{"formula": "FLi₄O₄P", "sg": "P2₁", "xc": "DD-r2SCANH", "theoretical band gap [eV]": 11.04}
{"formula": "CuF₅Mn", "sg": "P1̄", "xc": "DFT (r2SCAN)", "theoretical band gap [eV]": 0.18}
{"formula": "Cl₆FeRu", "sg": "P312", "xc": "r2SCAN+U+rVV10", "theoretical band gap [eV]": 0.51}
{"formula": "Br₆Cl₂PtSn", "sg": "P1", "xc": "hybrid DFT (HSE06)", "theoretical band gap [eV]": 2.28}